First-principles data

| formula | symmetry | functional | result |
|---|---|---|---|
| Rb<sub>2</sub>N<sub>2</sub>Te | C2/c | DFT-HSE06 | calculated E<sub>g</sub> (direct) 2.75 eV; calculated band-gap energy (incl. SOC) 2.41 eV; calculated smallest direct gap including spin–orbit coupling (SOC) 2.55 eV |
| Ba6BiSe4 | Cmcm | DFT-HSE06 | calculated E<sub>g</sub> (direct) 0.14 eV |
| NH<sub>4</sub>MnPO<sub>4</sub>·H<sub>2</sub>O | Pmn2<sub>1</sub> | DFT-HSE06 | calculated E<sub>g</sub> (direct) 4.99 eV |
| C<sub>14</sub>H<sub>12</sub>FNO<sub>2</sub> | Pc | DFT-HSE06 | calculated E<sub>g</sub> (direct) 3.66 eV; calculated band-gap energy (incl. SOC) 3.62 eV |
| orthorhombic Ca<sub>2</sub>Ge | - | DFT-HSE06 | calculated E<sub>g</sub> (direct) 0.74 eV; calculated band-gap energy (incl. SOC) 0.74 eV |
| K<sub>3</sub>TeF | Pm-3m | DFT-HSE06 | calculated E<sub>g</sub> (direct) 3.48 eV; calculated band-gap energy (incl. SOC) 3.24 eV; calculated smallest direct gap including spin–orbit coupling (SOC) 3.24 eV |
| Rb4Au2O | I4/mmm | DFT-HSE06 | calculated E<sub>g</sub> (direct) 1.39 eV; calculated band-gap energy (incl. SOC) 1.25 eV; calculated smallest direct gap including spin–orbit coupling (SOC) 1.34 eV |
| MgCoBr<sub>4</sub> | C2/m | DFT-HSE06 | calculated E<sub>g</sub> (direct) 3.69 eV |